First-principles data

| Compound | Space group | Case | Functional | Remark | Result |
|---|---|---|---|---|---|
| Cu-Pd-Ag compound CuPdAg₄ | Pmmm, orthorhombic | - | EAM (force field) | - | minimum optical phonon frequency ω_min at the Γ point (imaginary modes negative) 50.39 cm-1 |
| SnSi₄O₉ | C2, monoclinic | at the lattice parameters of SnGe₄O₉ | PBEsol | without LO-TO splitting | highest optical phonon frequency at Γ 950 cm-1 |